Simulation summary

Formula; Space group; Case; Method; Result
Ca₃Rh; Pnma; (010) surface, 9.3 Å film; DFT-LDA; electronic DOS in a window of about ±0.2 eV centered on the Fermi energy 0.402 states/eV per atom
Sc₃AlN₂; P6₃/mmc; P dopant on a N site, 1 in 16; HSE06 hybrid DFT; electronic DOS in a window of about ±0.4 eV centered on the Fermi energy 0.261 states/eV per atom